DFT results

We ran HISS on MgIn₃ (I4/mmm) and found that its lowest Γ-point phonon frequency excluding acoustic modes (imaginary reported as negative) is 70.82 cm⁻¹.